{"formula": "Ag2ZnSiTe4", "sg": "I-4", "case": "temperature: 600, bands: hse06, carriers: electrons, doping: 19", "xc": "perturbation theory (r²SCAN)", "electronic permittivity, as AMSET was given it": 9.2}
{"formula": "La4NiOs7", "sg": "R-3m", "xc": "r2SCAN", "volume [Å³ per atom]": 18.9}
{"formula": "CoNiBe2", "sg": "P4/mmm", "xc": "r2SCAN", "plasma energy in r2SCAN [eV]": 5.53, "resistivity at 300 K of a square wire 8 nm wide in r2SCAN [μΩ cm]": 16.5, "phonon-limited resistivity at 77 K by Ziman's formula in r2SCAN [μΩ cm]": 0.53, "Drude lifetime of the electrons at 300 K in r2SCAN [fs]": 24.6, "rise of the phonon-limited resistivity with temperature at 300 K in r2SCAN [% per K]": 0.427, "ratio of the highest to the lowest resistivity by direction in r2SCAN": 1.20}
{"formula": "PaMnC2", "sg": "P4/nmm", "xc": "r2SCAN", "bulk modulus [GPa]": 229}